Simulation summary

crystal, symmetry, case, functional, remark, surface energy σ [J m-2]
Zr2Si, "I4/mcm, no. 140", (332) facet, r2SCAN+rVV10, -, 2.36
Ti6Ga2O, "P-3m1, no. 164", (0001) facet, r²SCAN, -, 1.88
Sb2O5, "C2/c, no. 15", (110) facet, r²SCAN, -, 1.11
ordered AgTe0.5Se1.5, "Cc, no. 9", (131) facet, r2SCAN+rVV10, -, 0.47
TlAgTe, "Pnma, no. 62", (210) facet, r2SCAN+rVV10, perhaps lowered by a distortion, 0.44
Fe7Co, "Im-3m, no. 229", (211) facet, r²SCAN, -, 2.66
CaNd5In3, "P-62m, no. 189", (11-20) facet, r²SCAN, -, 1.02
Zr2CdAl, "P4/mmm, no. 123", (211) facet, r²SCAN, -, 1.68
Sr7YbCu16Si8Se32, "C2, no. 5", (100) facet, r²SCAN, -, 0.23
ScHf, "P-6m2, no. 187", (10-11) facet, r²SCAN, -, 1.57
Hf2ZrO, "Cc, no. 9", (110) facet, r²SCAN, -, 2.09
NiPt4, "I4/m, no. 87", (231) facet, r²SCAN, -, 1.85